Calculated properties

r2SCAN predicts that an In atom (bonded to 6 O; 3.18 Å from the defect) at interstitial H (charge -1; as a hydroxyl; nearest metals In at 2.5 Å, In at 2.5 Å, In at 2.6 Å, In at 2.8 Å and In at 3.2 Å) in amorphous In-Ga oxide (In:Ga = 3:1) (remark: such values missed their lab check, which had only other elements; a learned potential made the glass; metals trap two of the electrons, and in HSE06 such forms are almost never as stable as charge +1; includes a lasting rearrangement of the glass) has a nuclear quadrupole interaction constant C_Q(¹¹⁵In) of 204 MHz and a quadrupolar asymmetry parameter η_Q of 0.32.
r2SCAN gives an In atom (bonded to 6 O; 3.77 Å from the defect) at an O vacancy (charge +2; the missing O was bonded to 1 In, 1 Ga and 1 Zn; nearest metals Ga at 2.1 Å, Zn at 2.1 Å, In at 2.2 Å, Ga at 3.1 Å and Ga at 3.3 Å) in non-crystalline In–Ga–Zn oxide with [In]:[Ga]:[Zn] = 3:2:1 (remark: such values missed their lab check, which had only other elements; a learned potential made the glass; the sign means little, as η is near 1) a nuclear quadrupole interaction constant C_Q(¹¹⁵In) of 277 MHz and a quadrupolar asymmetry parameter η_Q of 0.94.
r2SCAN predicts that an In atom (bonded to 6 O; 3.58 Å from the defect) at an O vacancy (charge 0; the missing O was bonded to 1 In and 2 Ga; nearest metals Ga at 1.3 Å, In at 1.9 Å, Ga at 2.0 Å, Zn at 3.3 Å and Ga at 3.4 Å) in amorphous In-Ga-Zn oxide (In:Ga:Zn = 1:4:1) (remark: such values missed their lab check, which had only other elements; a learned potential made the glass) has a nuclear quadrupole interaction constant C_Q(¹¹⁵In) of 174 MHz and a quadrupolar asymmetry parameter η_Q of 0.36.
HSE06 on r²SCAN geometries predicts that an In atom (bonded to 6 O at 2.13 to 2.60 Å) in In-Ga-O in the amorphous phase (In:Ga at. ratio 1:5) (non-defective cell, melt-quench realization 6) (remark: such values missed their lab check, which had only other elements; a learned potential made the glass) has a nuclear quadrupole interaction constant C_Q(¹¹⁵In) of -189 MHz.
HSE06 on r²SCAN geometries predicts that an In atom (bonded to 5 O; 2.84 Å from the defect) at interstitial H (charge +1; as a hydroxyl; nearest metals Ga at 2.5 Å, In at 2.7 Å, In at 2.8 Å, Ga at 3.1 Å and In at 3.1 Å) in In-Ga-O in the amorphous phase (In:Ga at. ratio 2:1) (remark: such values missed their lab check, which had only other elements; a learned potential made the glass; includes a lasting rearrangement of the glass) has a nuclear quadrupole interaction constant C_Q(¹¹⁵In) of -232 MHz.
r2SCAN predicts that an In atom (bonded to 6 O; 2.95 Å from the defect) at interstitial H (charge -1; as a hydroxyl; nearest metals Zn at 2.4 Å, Zn at 2.5 Å, Zn at 2.5 Å, Zn at 2.6 Å and In at 3.0 Å) in In-Zn-O in the amorphous phase (In:Zn at. ratio 2:1) (remark: such values missed their lab check, which had only other elements; a learned potential made the glass; it may ionize in a larger cell; metals trap two of the electrons, and in HSE06 such forms are almost never as stable as charge +1) has a nuclear quadrupole interaction constant C_Q(¹¹⁵In) of -260 MHz and a quadrupolar asymmetry parameter η_Q of 0.22.
HSE06 on r²SCAN geometries predicts that an In atom (bonded to 6 O; to 5 O without the defect; 3.82 Å from the defect) at an O vacancy holding one H (charge +1; as H on metal; the missing O was bonded to 1 In and 3 Zn; nearest metals In at 2.0 Å, Zn at 2.1 Å, Zn at 2.3 Å, Zn at 3.1 Å and Zn at 3.2 Å) in amorphous In-Zn oxide (In:Zn = 1:5) (remark: such values missed their lab check, which had only other elements; a learned potential made the glass) has a nuclear quadrupole interaction constant C_Q(¹¹⁵In) of -148 MHz.
HSE06 on r²SCAN geometries gives an In atom (bonded to 7 O; to 6 O without the defect; 2.65 Å from the defect) at interstitial H (charge +1; as a hydroxyl; nearest metals Ga at 2.3 Å, In at 2.7 Å, Ga at 3.1 Å, In at 3.3 Å and Ga at 3.3 Å) in In-Ga-O in the amorphous phase (In:Ga at. ratio 1:2) (remark: such values missed their lab check, which had only other elements; a learned potential made the glass) a nuclear quadrupole interaction constant C_Q(¹¹⁵In) of 251 MHz.